formula & method & remark & hop-over (roll-over) step-descent rate per path at 25 °C [s⁻¹] & hop-over (roll-over) step-descent rate per path at 100 °C [s⁻¹] & hop-over (roll-over) step-descent rate per path at 250 °C [s⁻¹] & hop-over (roll-over) step-descent rate per path at 400 °C [s⁻¹] \\
\hline
one adsorbed Cu atom at an A-type step (square microfacet) of Cu(111) with an alternating Cu–Ti step edge & transition-state theory on RPBE with PBEsol's prefactor & the same calculation in r2SCAN+rVV10 missed its lab check on barriers; the added element's arrangement is assumed & 2.6e+07 & 2.7e+08 & 3.8e+09 & 1.7e+10 \\